Simulation summary

compound, space group, case, method, remark, substitution energy [eV]
Ag7Al3, Pm, "Cd substitutional on Ag (site 3 of 7), substituted fraction x = 1/28", HSE06 hybrid DFT, doubtful: it includes the strain energy of another functional's geometry, -0.09
Sr2Bi2O2Se3, C2/m, "S substituting for Se (10-fold site), 1 in 9", HSE06 hybrid DFT, -, -0.07